Simulation summary

r2SCAN with spin–orbit coupling predicts that conduction-band electrons in tetragonal AgCuZnSiTe4 in I-4 (remark: The undoped crystal's own electrons and holes change the coefficient by 10 μV/K or more up to 10¹⁸ per cm³ at 600 K and up to 10¹⁹ at 900 K, and the second set's often at heavier doping and lower temperature too. Those values hang on the gap, and on giving electrons and holes the same relaxation time. r2SCAN usually makes a gap too narrow. HSE06 gives these bands a gap of 0.79 eV) has a Seebeck coefficient at 900 K and a carrier concentration of 1e+18 cm⁻³ of -138 uV/K, a Seebeck coefficient at 900 K and a carrier concentration of 1e+19 cm⁻³ of -253 uV/K, a Seebeck coefficient at 900 K and a carrier concentration of 1e+20 cm⁻³ of -174 uV/K and a Seebeck coefficient at 900 K and a carrier concentration of 1e+21 cm⁻³ of -78 uV/K.

r2SCAN with spin–orbit coupling predicts that hole carriers in monoclinic C8H10CdK2N2 in C2/c has a Seebeck coefficient at 900 K and a carrier concentration of 1e+18 cm⁻³ of 743 uV/K, a Seebeck coefficient at 900 K and a carrier concentration of 1e+19 cm⁻³ of 544 uV/K, a Seebeck coefficient at 900 K and a carrier concentration of 1e+20 cm⁻³ of 346 uV/K and a Seebeck coefficient at 900 K and a carrier concentration of 1e+21 cm⁻³ of 147 uV/K.

HSE06 with spin–orbit coupling gives hole carriers in trigonal Bi4SiSe7 in P-3m1 a Seebeck coefficient at 900 K and a carrier concentration of 1e+18 cm⁻³ of -118 uV/K, a Seebeck coefficient at 900 K and a carrier concentration of 1e+19 cm⁻³ of -76 uV/K, a Seebeck coefficient at 900 K and a carrier concentration of 1e+20 cm⁻³ of 226 uV/K and a Seebeck coefficient at 900 K and a carrier concentration of 1e+21 cm⁻³ of 125 uV/K.

r2SCAN with spin–orbit coupling gives conduction-band electrons in tetragonal zinc tetracyanonickelate(II) (ZnNi(CN)4) in P42/mcm a Seebeck coefficient at 900 K and a carrier concentration of 1e+18 cm⁻³ of -775 uV/K, a Seebeck coefficient at 900 K and a carrier concentration of 1e+19 cm⁻³ of -577 uV/K, a Seebeck coefficient at 900 K and a carrier concentration of 1e+20 cm⁻³ of -378 uV/K and a Seebeck coefficient at 900 K and a carrier concentration of 1e+21 cm⁻³ of -180 uV/K.

r2SCAN with spin–orbit coupling gives conduction-band electrons in monoclinic C4H5LiO2 in C2/c (remark: The electrons are so heavy that they may hop rather than move in bands, which the calculation assumes) a Seebeck coefficient at 900 K and a carrier concentration of 1e+18 cm⁻³ of -795 uV/K, a Seebeck coefficient at 900 K and a carrier concentration of 1e+19 cm⁻³ of -597 uV/K, a Seebeck coefficient at 900 K and a carrier concentration of 1e+20 cm⁻³ of -398 uV/K and a Seebeck coefficient at 900 K and a carrier concentration of 1e+21 cm⁻³ of -194 uV/K.

HSE06 with spin–orbit coupling predicts that hole carriers in rock-salt barium sulphide has a Seebeck coefficient at 900 K and a carrier concentration of 1e+18 cm⁻³ of 827 uV/K, a Seebeck coefficient at 900 K and a carrier concentration of 1e+19 cm⁻³ of 628 uV/K, a Seebeck coefficient at 900 K and a carrier concentration of 1e+20 cm⁻³ of 432 uV/K and a Seebeck coefficient at 900 K and a carrier concentration of 1e+21 cm⁻³ of 244 uV/K.

r2SCAN with spin–orbit coupling predicts that hole carriers in trigonal magnesium aluminum hydride (MgAl2H8) in P-3m1 has a Seebeck coefficient at 900 K and a carrier concentration of 1e+18 cm⁻³ of 832 uV/K, a Seebeck coefficient at 900 K and a carrier concentration of 1e+19 cm⁻³ of 633 uV/K, a Seebeck coefficient at 900 K and a carrier concentration of 1e+20 cm⁻³ of 435 uV/K and a Seebeck coefficient at 900 K and a carrier concentration of 1e+21 cm⁻³ of 239 uV/K.

HSE06 with spin–orbit coupling gives hole carriers in monoclinic Sn2TeSe6 in C2/m a Seebeck coefficient at 900 K and a carrier concentration of 1e+18 cm⁻³ of -9 uV/K, a Seebeck coefficient at 900 K and a carrier concentration of 1e+19 cm⁻³ of 332 uV/K, a Seebeck coefficient at 900 K and a carrier concentration of 1e+20 cm⁻³ of 257 uV/K and a Seebeck coefficient at 900 K and a carrier concentration of 1e+21 cm⁻³ of 83 uV/K.

r2SCAN with spin–orbit coupling gives conduction-band electrons in orthorhombic silicon dioxide (SiO2) in C2221 a Seebeck coefficient at 900 K and a carrier concentration of 1e+18 cm⁻³ of -560 uV/K, a Seebeck coefficient at 900 K and a carrier concentration of 1e+19 cm⁻³ of -363 uV/K and a Seebeck coefficient at 900 K and a carrier concentration of 1e+20 cm⁻³ of -176 uV/K.

HSE06 with spin–orbit coupling predicts that hole carriers in triclinic C6H6AgClN4O4 in P-1 has a Seebeck coefficient at 900 K and a carrier concentration of 1e+18 cm⁻³ of 781 uV/K, a Seebeck coefficient at 900 K and a carrier concentration of 1e+19 cm⁻³ of 582 uV/K, a Seebeck coefficient at 900 K and a carrier concentration of 1e+20 cm⁻³ of 384 uV/K and a Seebeck coefficient at 900 K and a carrier concentration of 1e+21 cm⁻³ of 182 uV/K.

HSE06 with spin–orbit coupling gives conduction-band electrons in cubic strontium hexaboride (SrB6) in Pm-3m a Seebeck coefficient at 900 K and a carrier concentration of 1e+18 cm⁻³ of -47 uV/K, a Seebeck coefficient at 900 K and a carrier concentration of 1e+19 cm⁻³ of -215 uV/K and a Seebeck coefficient at 900 K and a carrier concentration of 1e+20 cm⁻³ of -177 uV/K.

HSE06 with spin–orbit coupling predicts that holes in CaO2 in Immm has a Seebeck coefficient at 900 K and a carrier concentration of 1e+18 cm⁻³ of 773 uV/K, a Seebeck coefficient at 900 K and a carrier concentration of 1e+19 cm⁻³ of 575 uV/K, a Seebeck coefficient at 900 K and a carrier concentration of 1e+20 cm⁻³ of 378 uV/K and a Seebeck coefficient at 900 K and a carrier concentration of 1e+21 cm⁻³ of 198 uV/K.